Calculated properties

When CsTaSe3 [Pnma] is calculated with HSE06, the calculated energy band gap is 1.01 eV.
We ran r²SCAN on Ba2 Fe1 Ir1 O6 [R-3m] and found that its calculated energy band gap is 0.00 eV.
We ran HSE06 on Cd1 Mg2 P2 [P3m1] and found that its calculated energy band gap is 1.43 eV.
We ran DD-RSH-CAM with spin-orbit coupling on Bi1 In1 Te3 [P3m1] and found that its calculated energy band gap is 0.75 eV.
When B3 Ba1 Cl1 O5 [P-421m] is calculated with r²SCAN, the calculated energy band gap is 4.22 eV.
When Na2 Sn2 Te3 [I213] is calculated with HSE06, the calculated energy band gap is 0.69 eV.
We ran HSE06 on HfOS [P213] and found that its calculated energy band gap is 4.01 eV.
When Nb1 O4 Sb1 [Cc] is calculated with HSE06, the calculated energy band gap is 3.66 eV. In the lab, Nb1 O4 Sb1 (Pna21) shows a band gap of 3.12 eV (powder).
When Cs1 S2 Y1 [P63/mmc] is calculated with HSE06, the calculated energy band gap is 3.14 eV.
We ran DD-RSH-CAM with spin-orbit coupling on Ba2 I1 Sb1 [R-3m] and found that its calculated energy band gap is 1.66 eV.
We ran HSE06 on Br2 N2 Se2 Zr3 [R-3m] and found that its calculated energy band gap is 0.79 eV.
When La1 Sn1 [Cmcm] is calculated with PBE, the calculated energy band gap is 0.00 eV.
When Ag3 Cs1 Se2 [C2/m] is calculated with r2SCAN+rVV10, the calculated energy band gap is 0.66 eV.
We ran r²SCAN on Ba6 N3 Te1 [P63/m] and found that its calculated energy band gap is 0.00 eV.
When Ba2 Cl6 Mg1 [P21/c] is calculated with HSE06, the calculated energy band gap is 6.99 eV.
We ran r²SCAN on Al2 O6 Ti1 V1 [R-3] and found that its calculated energy band gap is 0.83 eV.
When CsLuZnS3 [Cmcm] is calculated with HSE06, the calculated energy band gap is 3.73 eV.
When Bi1 Cl4 Li1 [Cmmm] is calculated with HSE06, the calculated energy band gap is 3.34 eV.
We ran HSE06 on LiBiTe2 [R-3m] and found that its calculated energy band gap is 1.58 eV.
When BeSiO3 [R-3c] is calculated with HSE06, the calculated energy band gap is 8.12 eV.
We ran r²SCAN on NbCoZnAl4 [P4/mmm] (no spin) and found that its calculated energy band gap is 0.00 eV.
We ran GW (G₀W₀@r2SCAN) on Be1 Ca2 N4 Y2 [I4/mmm] (start: r²SCAN) and found that its calculated energy band gap is 1.81 eV.
We ran r²SCAN on NaTl-type LiCd and found that its calculated energy band gap is 0.00 eV.
When aurous chloride [Ibam] is calculated with HSE06, the calculated energy band gap is 3.23 eV.
We ran r2SCAN+U+rVV10 on F1 Mn1 O3 Sr2 [P4/nmm] and found that its calculated energy band gap is 1.35 eV.
We ran r²SCAN on LiMgAgSn [F-43m] and found that its calculated energy band gap is 0.00 eV.
We ran r2SCANh on As3 Li15 Sb2 [C2/m] and found that its calculated energy band gap is 1.74 eV.
We ran r²SCAN on Ba3Ca3Sb4 [Pmc21] and found that its calculated energy band gap is 0.89 eV.
We ran HSE06 on Br4 Fr4 I1 Tl1 [P4mm] and found that its calculated energy band gap is 3.86 eV.
We ran r²SCAN on As1 Cs1 Sb4 V3 [P6/mmm] and found that its calculated energy band gap is 0.00 eV.
When Li2ZnGeS4 [I-4] is calculated with r²SCAN, the calculated energy band gap is 3.17 eV. Measurements on Li2ZnGeS4 (β, monoclinic, Pc) find a band gap of 3.49 eV.
When Au1 Te2 Y1 [C2/m] is calculated with HSE06, the calculated energy band gap is 1.49 eV.